Simulation summary

Q: What does DFT (r2SCAN) give for InSc4C2Sb [P-6m2]?
A: The interband contribution to ε2 at 3 eV is 8.1 and the interband contribution to ε2 at 5 eV is 8.4.

Task: estimate the DFT (r2SCAN) result for AlNb4Sb2 [I4/mcm].
Answer: interband contribution to ε2 at 3 eV 17 and interband contribution to ε2 at 5 eV 12

Task: estimate the DFT (r2SCAN) result for PtNiFeTa [Pmmm].
Answer: interband contribution to ε2 at 0.5 eV 47, interband contribution to ε2 at 0.75 eV 48, interband contribution to ε2 at 1 eV 41, interband contribution to ε2 at 1.25 eV 42, interband contribution to ε2 at 1.5 eV 37 and interband contribution to ε2 at 2 eV 31

Q: What does r2SCAN+rVV10 give for Nb2PtSe4S2 [C2/m]?
A: The interband contribution to ε2 at 0.5 eV is 14, the interband contribution to ε2 at 0.75 eV is 7.2, the interband contribution to ε2 at 1 eV is 4.1, the interband contribution to ε2 at 1.25 eV is 3.8, the interband contribution to ε2 at 1.5 eV is 6.3 and the interband contribution to ε2 at 2 eV is 7.1.